amorphous In-Ga-Zn-O (In:Ga:Zn = 4:2:3), In atom (bonded to 6 O at 2.10 to 2.32 Å) (the higher in coupling of 2 such), defect-free, quenched sample 5; r²SCAN (remark: such values missed their lab check, which had only other elements; a learned potential made the glass); ¹¹⁵In quadrupolar coupling constant C_Q -143 MHz; η$_Q$ 0.27
tetragonal (P42/nmc) Hf0.5Zr0.5O2 with Be on 3.12% of the cation sites and compensating vacancies on 1.56% of the O sites, stress-free, one quasi-random Zr16Hf15BeO63 cell; r2SCAN+rVV10; mean Be charge state from Bader partitioning, positive for electron loss 1.76 e; mean Hf charge state from Bader partitioning, positive for electron loss 2.73 e; mean Zr charge state from Bader partitioning, positive for electron loss 2.69 e; mean O charge state from Bader partitioning, positive for electron loss -1.36 e
amorphous SiO$_2$ surface with 4.1 OH groups per nm², band of the Si-O stretch of OH bonded to Si (mixed with the motion of the slab's own bonds; 2 modes per cell) at the reacting site after the step O-H* + Si(nPr)(OMe)3 → O-Si(nPr)(OMe)2* + MeOH, 1.5 nm² cell; r2SCAN+rVV10 (remark: one small patch, and a learned potential made the glass; the product may have lower forms; less sure, as it couples to atoms that were held); proportion of the band due to the named motion 65 %
CH$_2$NCH$_2$* on the Mo/N-terminated β-Mo$_2$N(001) surface; RPBE//rev-vdW-DF2 (remark: the same calculation in rev-vdW-DF2 missed its lab check; the program warned about an electronic state); formation energy taking CH$_4$(g), NH$_3$(g) and H$_2$(g) as reference states 2.39 eV